First-principles data

Compound, Symmetry, Method, Crystallographic density D_x [g/cm³], Energy relative to competing phases [meV atom⁻¹], E_coh per atom [eV per atom], Density of states at the Fermi level [per eV per atom]
ScAlGe, Cmcm, r2SCAN meta-GGA, 4.48, -23, 4.47, 0.31